r2SCAN+rVV10 run on OH-terminated SiO2(101) (α-cristobalite, single silanols, 4.9 OH nm⁻²), etch step (*O)2SiCl2 + HCl(g) + H2O(g) → (*O)SiCl3 + *OH + H2O(g) (HCl breaking the Si-O back bond, with H2O as the proton's relay; once the site has reacted with 1 HCl), cell area 1.63 nm² (remark: not checked against measurements; a better way to the gas may need less) finished: energy required to desorb the volatile reaction product = 0.62 eV